Calculations on trigonal C3NbWZr in P3m1, No. 156 with DFT (PBEsol) yield a formation energy from the elements of -0.51 eV atom⁻¹.

Calculations on orthorhombic H2IRb in Pmmn, No. 59 with PET-MAD-S 1.6+D3(BJ) (machine-learned potential) yield a formation energy from the elements of -0.92 eV atom⁻¹.

Calculations on orthorhombic MoNbSe4 in Cmm2, No. 35 with PET-MAD-S 1.6 (machine-learned potential) (remark: doubtful: it includes the strain energy of another functional's geometry) yield a formation energy from the elements of -0.87 eV atom⁻¹.

With DFT (r2SCAN), we obtain for tetragonal Al5IrTi4 in P4/mmm, No. 123 a formation energy from the elements of -0.56 eV atom⁻¹.